Calculated properties

Crystal & Symmetry & System & Theory & Remark & Result \\
\hline
the aqueous oxidation of the Si-Si bond of Si(SiH3)(OH)2-SiH3 (a cluster model of silicon) by H2O2 & - & 3 further explicit waters, etchant at 1 mol/L, an alternative to the lowest path found, multistep oxidation & DLPNO-CCSD(T)/CBS//B3LYP-D4 plus ωB97M-V/SMD solvation & this method missed its lab check & largest free energy barrier at 25 °C measured from the reactants or any preceding minimum 99.4 kJ/mol \\
gas-phase dissociative ionization e⁻ + HfCl(OMe)2 → Hf(OMe)2⁺ + Cl + 2 e⁻ & - & - & r²SCAN-D4//ωB97X-D3(BJ) & not checked against measurements & thermochemical threshold E$_{th}$(0 K) 11.36 eV \\
Ni$_{2}$Al$_{3}$ & #164 & V$_{\mathrm{Al}}$, Al (1a) site & PBEsol + dilute-defect thermodynamics & not checked against measurements & E$_{f}$,eff (low T, stoichiometric composition) 2.93 eV \\
the reactant complex of the gas-phase abstraction Ti(CH3)Cl3 + H → Ti(CH3)Cl2 + HCl & - & doublet & ωB97M-V//ωB97X-D3(BJ) & not checked against measurements & ΔH(298 K) relative to separated reactants 2.6 kJ/mol \\
O vacancy plus added NH near the interface between amorphous Al$_{2}$O$_{3}$ and the amorphous InGaZn$_{4}$O$_{7}$ beneath it & - & 0.1 Å deep in a-Al$_{2}$O$_{3}$, measured from interface 1 & r2SCAN & one site in one model; the passivant doesn't stay bonded at the defect; not checked against measurements & binding energy of NH at the defect relative to a free NH radical (positive if bound), same charge +1 before and after 4.31 eV; binding energy of NH at the defect relative to a free NH radical (positive if bound), same charge 0 before and after 5.45 eV \\
amorphous SiO$_{2}$ surface with an OH density of 4.1 nm⁻² & - & reaction O-H* + HfCp(OMe)3 → O-Hf(C5H5)(OMe)2* + MeOH (HfCp(OMe)3 = (cyclopentadienyl)trimethoxohafnium) at a full inhibitor layer of (dimethylamino)trimethylsilane (bound by SiMe3(NMe2) + H* → SiC3H9* + C2H7N; 2.8 per nm²), lateral cell area 1.45 nm², under 10 Pa of gas & transition-state theory on HSE06-D3(BJ)//r²SCAN+rVV10 & not checked against measurements; one patch of a glass that a learned potential made; the slab has a lower form; with estimated vibrations & k$_{B}$ T² d ln k/dT for the reaction from the adsorbed state at 250 °C 1.47 eV; decadic logarithm of the rate coefficient in s⁻¹ for reaction out of the adsorbed state at 250 °C -6.9; lg(k$_{rev}$/s⁻¹), T = 250 °C 10.0; log10 of the fraction of impinging molecules that react at 250 °C -18.9 \\
regular N atom near the interface of nitrided SiO2 on the polar faces of 4H-SiC & - & 1.1 Å into the amorphous SiO2 from interface 1, the Si face, (0001), of 4H-SiC against nitrided SiO2, total charge +1, reaction: H in a bond of the channel → H on the interface's N & HISS & one path at one site in one model; the products have a lower arrangement; not checked against measurements & E$_{TS}$ − E$_{FS}$ 1.40 eV; reaction energy -0.83 eV \\
non-crystalline Si$_{3}$N$_{4}$ with 4.3 surface NH$_{2}$ and 4.3 surface NH per square nanometer & - & reaction [C2H3O2]* + Ti(NMe2)4 → NMe2* + [C2H3O2]Ti(NMe2)3 (Ti(NMe2)4 = tetrakis(dimethylamido)titanium) at a full inhibitor layer of acetic acid (bound by AcOH + NH2* → C2H3O2* + NH3; 4.3 per nm²), less one molecule per cell,, lateral cell area 1.16 nm², under 10 Pa of gas & transition-state theory on rev-vdW-DF2//r²SCAN+rVV10 & not checked against measurements; its edge-sharing tetrahedra may be unusually reactive; one patch of a glass that a learned potential made; the slab has a lower form; with estimated vibrations & log10(net TOF / s⁻¹) at 150 °C, without competing reactions -30.6; log10(net TOF / s⁻¹) at 250 °C, without competing reactions -25.5; log10(net TOF / s⁻¹) at 350 °C, without competing reactions -22.1 \\
amorphous In-Ga oxide (In:Ga = 1:1) & - & In atom (neighbours O at 2.06, 2.11, 2.20, 2.23 and 2.43 Å; nearest metal Ga at 3.08 Å; 2.0 Å from the defect) at an O vacancy (charge +1; the missing O was bonded to 2 In and 1 Ga; nearest metals In at 1.9 Å, In at 2.0 Å, Ga at 2.3 Å, Ga at 3.6 Å and Ga at 3.6 Å) & LAK on r²SCAN geometries & a learned potential made the glass; this form is never the stable one in HSE06 & integrated s spin density within the atom's PAW sphere 0.032 electrons; p spin population ρ$_{p}$ inside the atom's PAW sphere 0.033 electrons; local d spin magnetization in the PAW sphere 0.008 electrons \\
HF adsorbed on Si(100)-(2×1), with one Cl on each dimer atom & - & coverage 0.85 per nm², intact & r²SCAN+rVV10 & - & d$_{min}$(H···Cl) for F-H···Cl hydrogen bonds donated by the adsorbate 2.14 Å; largest change in d(F–H) from the free to the adsorbed molecule 0.019 Å \\
the reactant complex of the gas-phase reaction Al(CH3)3 + HOSiH2OSiH2OH → Al(OSiH2OSiH2OH)(CH3)2 + CH4 & - & singlet; second reactant: a molecular model of a pair of neighbouring silanols; surface modeled: silica & r²SCAN-D4//ωB97X-D3(BJ) & not checked against measurements & ΔH(298 K) relative to separated reactants -80.3 kJ/mol \\
gaseous Pb(NMe2)4 & - & - & PBE0-D3(BJ) & - & distance from the central Pb to the ligand N atom 2.138 Å; intrinsic atomic orbital (IAO) charge of the central Pb atom 1.28 e; QTAIM atomic charge q(Pb) at the central atom 1.71 e \\
InGaZnO$_{4}$ (amorphous) & - & O atom (neighbours Ga at 1.82 Å (which has 4 O), Zn at 1.92 Å (4 O), Zn at 2.01 Å (4 O); 3.04 Å from the defect) at an O vacancy holding two H (charge 0; as two H on metals; the missing O was bonded to 1 Ga and 3 Zn; nearest metals Zn at 1.7 Å, Zn at 1.9 Å, Zn at 2.5 Å, Ga at 3.1 Å and In at 3.4 Å) & r²SCAN ΔSCF & not checked against measurements; a learned potential made the glass & E$_{B}$(O 1s) − ⟨E$_{B}$(O 1s, defect-free film)⟩ -0.40 eV \\
gas-phase dissociation CuCl(C2Me2) → CuCl + MeC≡CMe & - & C2Me2: 2-butyne & PBE0-D3(BJ)//ωB97X-D3(BJ) & not checked against measurements & bond strength (BDE, 0 K) 1.82 eV \\
hydrogen interstitial near the heterointerface of an amorphous Al$_{2}$O$_{3}$ film on amorphous In$_{3}$GaZn$_{2}$O$_{8}$ & - & 3.2 Å inside a-Al$_{2}$O$_{3}$ from interface 1, coordinated by 1 O (q = +1) or 3 Al (q = -1) & HSE06 & one site in one model; one charge is only metastable; this method missed its lab check; includes rebonding & mass-weighted displacement ΔQ between charge states +1 and 0 7.1 amu^½ Å \\
Ge(111) with one Cl on each top Ge atom & - & etch step (*Ge)3GeCl + H(g) → (*Ge)2GeHCl + *Ge• (H• breaking the Ge-Ge back bond), 1.25 nm^2 surface supercell & transition-state theory on r²SCAN+rVV10 & this method missed its lab check on barriers; semilocal DFT tends to lower or remove radicals' barriers; the saddle may be that of another motion & log10 of the rate per vacant site in s⁻¹ for barrier crossing from the gas phase, 1 Torr and 25 °C 3.4; log10 of the rate per vacant site in s⁻¹ for barrier crossing from the gas phase, 1 Torr and 250 °C 4.2; log10 of the rate per vacant site in s⁻¹ for barrier crossing from the gas phase, 1 Torr and 600 °C 4.6 \\